DFT results

## NbMoCr₂Al₂C₂ (space group P3m1), neutral Va_C center (next to 3 Cr and 3 Mo), supercell size: 32 atoms
LDA results
avg. 1NN radial relaxation around the defect (+ outward, − inward): -0.086 Å
largest host-atom relaxation distance: 0.094 Å